## β-(AlxGa1−x)2O3 (x = 0.375)/β-Al0.25In0.25Ga1.5O3 heterojunction, strained to β-Al0.5Ga1.5O3 (001)
a dielectric-dependent hybrid with spin–orbit coupling results
remark: this method failed a lab check: barrier for holes
band offset VBM(β-Al0.75Ga1.25O3) − VBM(β-Al0.25In0.25Ga1.5O3): -0.098 eV

## YCo5(0001)/Ga(001) stack
r²SCAN+rVV10 results
work of separation: 3.42 J/m2
shortest distance across the interface: 2.42 angstrom
work function of YCo5 minus that of Ga: 0.07 eV

## Cu2CdGeTe4(110) with a LiPb(11-20) overlayer
r²SCAN+rVV10 with HSE06 band edges results
remark: this method failed a lab check: a barrier's change between two metals on one substrate
Φ_Bn: 0.06 eV
Φ_Bp: 0.46 eV

## Al2O3 with a largely disordered Ta3Sr overlayer, interfacial oxygen 7 nm⁻²
r²SCAN with HSE06 band edges results
remark: a learned potential made the glass; doubtful
Φ_Bp: 5.18 eV